Computed values

Eliashberg theory (on r2SCAN's linear response, with PBEsol's spin-orbit correction) predicts that Zr2Ta2C3 (C2/m) (spin-orbit: if heavy) has a superconducting Tc within the isotropic approximation to Eliashberg theory of 0.7 K, a superconducting transition temperature from anisotropic Eliashberg theory in r2SCAN, including any correction for spin-orbit coupling of 1.4 K, an electron-phonon coupling strength of 0.42, a r2SCAN logarithmically averaged phonon energy ħω_log, with the spin-orbit coupling correction if any of 30.1 meV, an electronic heat capacity coefficient calculated with r2SCAN, after any correction for spin-orbit interaction of 7.16 mJ/(mol K²) and a r2SCAN London penetration depth λL in the clean limit, including any SOC correction of 72 nm.

PBEsol gives TiVC2 (R-3m, rhombohedral) a ρph(300 K) along the most conductive axis of 20.61 micro-ohm cm, a resistivity anisotropy ρ_max/ρ_min of 1.12, a phonon contribution to the electrical resistivity at 77 K (Ziman formula) of 1.19 micro-ohm cm, a phonon-limited temperature coefficient of resistivity α (300 K) of 0.487 % per K, an electron mean free time in the Drude model at 300 K of 9.7 fs and an unscreened plasma energy ħω_p calculated with the PBEsol functional of 4.76 eV.

G₀W₀@r2SCAN (with r2SCAN's spin-orbit coupling added) gives calcium pyrotantalate (C2/m, monoclinic) a calculated direct bandgap Eg,dir (G0W0 with SOC) of 7.25 eV and a calculated G0W0+SOC direct–fundamental gap difference of 0.18 eV.

r2SCAN+rVV10 gives the (010) face of ZrBi (Cmcm, orthorhombic) an E_vac − EF of 4.39 eV.